- C₁₀H₁₀Cl₆IN₂P (C2/m, #12): r2SCAN+D4 formation energy -0.24 eV per atom
- Ga₂Po₄Zn (Ama2, #40): r2SCAN (remark: doubtful: it includes the strain energy of another functional's geometry) formation energy -0.26 eV per atom
- Na₂NbS₄V (P6̄m2, #187): SevenNet-l3i5 (machine-learned potential) formation energy -1.10 eV per atom
- CSc₂SnY (P4/mmm, #123): MACE-MPA-0 (machine-learned potential) formation energy -0.75 eV per atom
- Hg₃Pb₂S₂Te₃ (Cm, #8): HSE06 (remark: doubtful: it includes the strain energy of another functional's geometry) formation energy -0.26 eV per atom
- Ag2ZnSiS4 (I-4): LDA (remark: doubtful: it includes the strain energy of another functional's geometry) formation energy -0.57 eV per atom
- IrSnTe₄ (P2/m, #10): RPA@r2SCAN formation energy -0.25 eV per atom
- NbSSe (P3̄m1, #164), ordered P3̄m1 structure with 38% unlike-atom pairs: MS0 (remark: doubtful: it includes the strain energy of another functional's geometry) formation energy -0.90 eV per atom
- Cu₄PdU (F4̄3m, #216): r2SCAN formation energy -0.07 eV per atom
- CaO₃Sn (P4/mbm, #127): PBEsol formation energy -2.30 eV per atom
- Al₃As₃In₄Sb₄ (Imm2, #44): r2SCAN+SOC (remark: doubtful: it includes the strain energy of another functional's geometry) formation energy -0.31 eV per atom
- Nb₄Ta₅ (I4/mmm, #139): OFR2 (remark: doubtful: it includes the strain energy of another functional's geometry) formation energy 0.00 eV per atom